Formula	Space group	Functional	Result
orthorhombic Ca6PtZn5	Cmmm	r²SCAN	average Bader charge of Ca 1.30 e; average Bader charge of Pt -2.03 e; average Bader charge of Zn -1.16 e
triclinic Cr12BP3	P1	r²SCAN	average Bader charge of Cr 0.50 e; average Bader charge of B -1.37 e; average Bader charge of P -1.52 e